Simulation summary

Q: What does DFT-r2SCAN give for Ta₂Ni₂Ru (P4/mbm)?
A: The shortest Ni–Ni distance is 2.32 Å, the shortest Ta–Ni distance is 2.43 Å and the shortest Ni–Ru distance is 2.67 Å.

Q: What does DFT-r2SCAN give for Sc₂CoZn (Cmcm)?
A: The heat of formation is -0.34 eV per atom.

Task: estimate the DFT-r2SCAN result for VCuSb (P4/nmm).
Answer: volume per atom 16.7 Å³/atom

Task: estimate the r2SCAN+U+rVV10 result for CsCuMn₂Cl₈ (P-3).
Answer: electron effective mass m* 2.50 m_0

Task: estimate the DFT-r2SCAN result for Co₂As (P-62m).
Answer: free-carrier plasma energy without interband screening 1.44 eV, lowest principal unscreened plasma frequency 1.22 eV, ħω of the lowest plasmon 21.72 eV, fraction of incident sunlight absorbed by an opaque specimen 45 %, visible light transmittance of a 10 nm film 20 % and width of the energy range where the principal components of Re ε differ in sign 0.00 eV

Task: estimate the r2SCAN+rVV10 result for C₁₇H₁₅N₇O (P-1).
Answer: heat of formation -0.01 eV per atom

Q: What does r2SCAN+U give for NaMn₆(P₃O₁₀)(P₂O₇)₂ (P2₁/m)?
A: The 3d orbital population per Mn atom (occupied states) is 5.2, the VBM-referenced center of mass of the occupied Mn 3d partial DOS is -2.19 eV, the 3p orbital population per P atom (occupied states) is 1.1, the VBM-referenced center of mass of the occupied P 3p partial DOS is -6.70 eV, the 2p orbital population per O atom (occupied states) is 5.1 and the VBM-referenced center of mass of the occupied O 2p partial DOS is -4.40 eV.

Q: What does r2SCAN+rVV10 give for KNaY₂Cl₈ (P2/m)?
A: The electric field gradient V_zz at K is 1.32 ×10²¹ V/m², the K quadrupolar asymmetry parameter η_Q is 0.09, the magnitude of C_Q(K) is 1.92 MHz, the highest K NQR frequency is 0.962 MHz, the electric field gradient V_zz at Na is 0.83 ×10²¹ V/m² and the Na quadrupolar asymmetry parameter η_Q is 0.63.